DFT results

Q: What does HSE06 hybrid DFT give for Nb_Zn in chalcopyrite zinc silicon arsenide (on 1 of 10 sublattice sites)?
A: The unit-cell edge length a is 5.655 Å, the lattice parameter c is 10.94 Å, the doped-site bond distance d_avg, averaged over the 4 nearest neighbours is 2.524 Å and the ΔV/V (per-atom volumes) is 0.909 %.

Q: What does rev-vdW-DF2 give for the (110) facet of tetragonal barium palladium phosphide (BaPdP) [I4_1md] (12.4 Å thick layer)?
A: The workfunction is 3.2 eV.

Q: What does HSE06 hybrid DFT give for Na_Al in chalcopyrite silver aluminum sulfide (6.25% Na-doped) (remark: doubtful: the k-mesh, or the interpolation on it, may be too coarse)?
A: The computed largest energy gap near the Fermi level is 2.792 eV.
In the lab, undoped AgAlS2 (chalcopyrite, I-42d) shows a band gap of 3.13 eV.

Task: estimate the MGGAC result for a sheet of Ta3TeI7 [P63mc] (1 layer) (remark: doubtful).
Answer: hole effective mass mh* harmonically averaged over directions 5.575 m₀

Task: estimate the r2SCAN meta-GGA result for the (101) facet of tetragonal copper zinc bromide (Cu2ZnBr4) [I-42m] (14.9 Å thick layer).
Answer: ionization potential 5.6 eV

Task: estimate the DFT (PBEsol) result for the (100) surface of VPd2 [Immm] (4.0 Å film).
Answer: total magnetic moment per atom 0.3 Bohr magnetons per atom

Q: What does HSE06 hybrid DFT give for Co substituting for Pt in Nb2PtSi2 [P4/mbm] (1 in 6)?
A: The substitution energy is 1.4 eV.

Q: What does WC give for orthorhombic intermetallic Ni2AgSn [Ama2] (remark: doubtful: it includes the strain energy of another functional's geometry)?
A: The enthalpy of formation is 0.0 eV atom⁻¹.